LaNiO2 in P4/mmm
functional: DFT-HSE06
magnetic moment: 0.24 μB/atom

Fe2MnB2 in P4/mbm
functional: DFT (LDA)
magnetic moment: 0.74 μB/atom

IrNdSb in I4_1md, tetragonal, pressurized to 3 GPa
functional: MS-B86bl
magnetic moment: 1.03 μB/atom

FeHf4Zn3 in P4/mmm, tetragonal, magnetic moments reversed on every other (001) plane
functional: DFT-HSE06
magnetic moment: 0.00 μB/atom